Hf3TiSe6Te2 in P2/m by r2SCAN+D3(BJ) -> lattice parameter a 6.500 angstrom, b lattice parameter 3.746 angstrom, lattice constant c 12.71 angstrom
D024 TiPt3 in P63/mmc, Ga substituting for Pt (site 1 of 2), 1 in 24 by DFT (r2SCAN) -> lattice parameter a 5.544 angstrom, lattice constant c 9.072 angstrom, average distance from the dopant site to its 12 nearest neighbors 2.766 angstrom, change in average atomic volume 0.008 %
Sc<sub>5</sub>Pd<sub>2</sub>Au in I4/mcm by DFT (r2SCAN) -> lattice parameter a 7.258 angstrom, lattice constant c 12.28 angstrom
galena (PbS), S-site Se, 6.25% Se-doped by hybrid DFT (HSE06) -> lattice parameter a 5.987 angstrom, average distance from the dopant site to its 6 nearest neighbors 3.038 angstrom, change in average atomic volume 0.936 %
Mn<sub>23</sub>C<sub>6</sub> in Fm-3m, Mn-site Fe (3-fold site), 1-in-23 replacement by DFT (PBEsol) (remark: doubtful) -> lattice parameter a 10.23 angstrom, average distance from the dopant site to its 3 nearest neighbors 2.025 angstrom, change in average atomic volume -0.241 %
Hf2PtSe3Te3, S substituting for Se (site 2 of 3) in a sheet, 1 in 9 by DFT (r2SCAN) -> lattice parameter a 3.876 angstrom, b lattice parameter 19.61 angstrom, distance between the outermost atomic planes 3.673 angstrom, average distance from the dopant site to its 3 nearest neighbors 2.489 angstrom, areal strain based on area per atom -0.583 %
Cu<sub>2</sub>AlBS<sub>4</sub> in C2 by hybrid DFT (HSE06) -> lattice parameter a 7.305 angstrom, b lattice parameter 9.796 angstrom, lattice constant c 5.167 angstrom, density ρ 3.723 g/cc, average nearest-neighbor distance 2.073 angstrom, average distance from B to its 4 nearest neighbors 1.936 angstrom
Ti<sub>15</sub>VMo<sub>8</sub>Co<sub>8</sub> in F-43m by DFT (r2SCAN) -> lattice parameter a 12.16 angstrom
Sr<sub>2</sub>Ir<sub>3</sub>AgSn<sub>4</sub> in P-4m2 by DFT (r2SCAN) -> lattice parameter a 4.598 angstrom, lattice constant c 10.86 angstrom
β-Al<sub>2</sub>TiO<sub>5</sub>, Al-site Ru, 1-in-12 replacement by hybrid DFT (HSE06) -> lattice parameter a 3.620 angstrom, b lattice parameter 9.383 angstrom, lattice constant c 9.641 angstrom, average distance from the dopant site to its 6 nearest neighbors 2.027 angstrom, change in average atomic volume 1.329 %
Mg2C in Fm-3m, Cl substituting for C, 1 in 16 by DFT (r2SCAN) -> lattice parameter a 5.477 angstrom, average distance from the dopant site to its 8 nearest neighbors 2.648 angstrom, change in average atomic volume 3.040 %
β-Ti<sub>3</sub>Au in Pm-3n, Au-site vanadium, 1-in-8 replacement by DFT (r2SCAN) -> lattice parameter a 5.082 angstrom, average distance from the dopant site to its 12 nearest neighbors 2.797 angstrom, change in average atomic volume -0.142 %
Sc3PdGa5 in P-62m, Pb substituting for Ga (12-fold site), 6.67% Pb by DFT (r2SCAN) -> lattice parameter a 6.708 angstrom, lattice constant c 4.120 angstrom, average distance from the dopant site to its 12 nearest neighbors 2.993 angstrom, change in average atomic volume 2.505 %
Ag<sub>2</sub>Cu<sub>4</sub>Al in R3m by DFT (PBEsol) -> lattice parameter a 2.724 angstrom, lattice constant c 44.36 angstrom
Ru4Ir4Co, (100) film, about 8 Å thick (on the ordered crystal's own axes) by DFT (PBEsol) -> lattice parameter a 3.751 angstrom, b lattice parameter 7.995 angstrom, average nearest-neighbor distance 2.550 angstrom, distance between the outermost atomic planes 6.477 angstrom
BeZn<sub>4</sub>Te<sub>5</sub> in I-4 by hybrid DFT (HSE06) -> lattice parameter a 9.541 angstrom, lattice constant c 6.038 angstrom, density ρ 5.489 g/cc, average nearest-neighbor distance 2.552 angstrom, average distance from Zn to its 4 nearest neighbors 2.656 angstrom
FrSnTe<sub>3</sub> in P-1, Sn-site Pb, 1-in-6 replacement by DFT (r2SCAN) -> lattice parameter a 7.741 angstrom, b lattice parameter 8.178 angstrom, lattice constant c 8.690 angstrom, average distance from the dopant site to its 4 nearest neighbors 3.073 angstrom, change in average atomic volume -0.019 %
RuFeCoGa in F-43m, Co-site Pd, 1-in-8 replacement by DFT (r2SCAN) -> lattice parameter a 5.868 angstrom, average distance from the dopant site to its 8 nearest neighbors 2.598 angstrom, change in average atomic volume 1.162 %
Ti<sub>3</sub>Si<sub>5</sub>C<sub>8</sub> in Pm, Si-site B (site 4 of 5), 1-in-10 replacement by DFT (r2SCAN) -> lattice parameter a 5.470 angstrom, b lattice parameter 3.144 angstrom, lattice constant c 10.43 angstrom, average distance from the dopant site to its 4 nearest neighbors 1.902 angstrom, change in average atomic volume -1.241 %
antifluorite Mg2Ge in Fm-3m, Rh substituting for Mg, 12.5% Rh by DFT (r2SCAN) -> lattice parameter a 6.275 angstrom, average distance from the dopant site to its 4 nearest neighbors 2.591 angstrom, change in average atomic volume -4.238 %
YCu<sub>3</sub>Al<sub>2</sub> in Cmmm, Y-site Lu, 1-in-6 replacement by DFT (r2SCAN) -> lattice parameter a 5.227 angstrom, b lattice parameter 8.734 angstrom, lattice constant c 4.097 angstrom, average distance from the dopant site to its 18 nearest neighbors 3.163 angstrom, change in average atomic volume -0.486 %
Ti<sub>2</sub>Ni<sub>3</sub>Si<sub>4</sub> in P2<sub>1</sub>/c, Ti-site Hf, 1-in-8 replacement by DFT (r2SCAN) -> lattice parameter a 7.151 angstrom, b lattice parameter 6.678 angstrom, lattice constant c 5.045 angstrom, average distance from the dopant site to its 18 nearest neighbors 2.923 angstrom, change in average atomic volume 0.905 %
Ni3Sn in P63/mmc, Lu substituting for Sn, 1 in 6 by DFT (r2SCAN) -> lattice parameter a 5.274 angstrom, lattice constant c 4.209 angstrom, average distance from the dopant site to its 12 nearest neighbors 2.682 angstrom, change in average atomic volume 1.130 %
Fe4Al3Si in P4/mmm by DFT (PBEsol) -> lattice parameter a 2.807 angstrom, lattice constant c 11.31 angstrom, density ρ 6.195 g/cc, average nearest-neighbor distance 2.421 angstrom, min. internuclear distance 2.370 angstrom
Lu<sub>3</sub>AlN in Pm-3m by DFT (r2SCAN) -> lattice parameter a 4.620 angstrom, density ρ 9.528 g/cc, average nearest-neighbor distance 2.501 angstrom, average distance from Lu to its 2 nearest neighbors 2.310 angstrom
Al6NAsSb4 in C2 by DFT (r2SCAN) -> lattice parameter a 5.783 angstrom, b lattice parameter 17.16 angstrom, lattice constant c 5.793 angstrom
LaYPd<sub>6</sub> in P4/mmm by DFT (r2SCAN) -> lattice parameter a 4.161 angstrom, lattice constant c 8.267 angstrom
ScAgGa in P-6m2 by DFT (r2SCAN) -> lattice parameter a 4.461 angstrom, lattice constant c 3.208 angstrom
SrRu<sub>2</sub>Ge<sub>2</sub> in I4/mmm, Ge-site Al, 1-in-10 replacement by DFT (r2SCAN) -> lattice parameter a 4.335 angstrom, lattice constant c 10.31 angstrom, average distance from the dopant site to its 4 nearest neighbors 2.446 angstrom, change in average atomic volume 0.466 %
SrSnO<sub>3</sub> in Imma, Sn-site Si, 12.5% Si-doped by hybrid DFT (HSE06) -> lattice parameter a 5.650 angstrom, b lattice parameter 7.952 angstrom, lattice constant c 5.687 angstrom, average distance from the dopant site to its 6 nearest neighbors 1.855 angstrom, change in average atomic volume -3.197 %
antiperovskite Sc<sub>3</sub>InN in Pm-3m, In-site Lu, 25% Lu-doped by DFT (r2SCAN) -> lattice parameter a 4.516 angstrom, average distance from the dopant site to its 12 nearest neighbors 3.190 angstrom, change in average atomic volume 3.603 %
Sc<sub>2</sub>S<sub>3</sub> in Fddd, Sc-site Ta (site 2 of 2), 6.25% Ta-doped by DFT (r2SCAN) -> lattice parameter a 7.354 angstrom, b lattice parameter 10.34 angstrom, lattice constant c 22.06 angstrom, average distance from the dopant site to its 6 nearest neighbors 2.496 angstrom, change in average atomic volume -1.864 %